Calculated properties

| Formula | System | Method | Remark | ΔE‡ relative to the adsorbed state [eV] | Transition state energy with respect to the separated reactants [eV] | E_TS − E_products(ads) [eV] |
|---|---|---|---|---|---|---|
| α-quartz SiO2(0001) with 9.7 geminal silanols per nm² | etch step (*O)Si(OH)3 + HCOOH(g) → *OH + Si(OCHO)(OH)3(g) (HCOOH breaking the last Si-O back bond; once the site has reacted with 1 H2O), 1.44 nm² cell | ωB97M-V//r2SCAN+rVV10 with a CCSD(T) cluster correction | r2SCAN+rVV10 missed its lab check on barriers | 2.14 | 1.45 | 1.61 |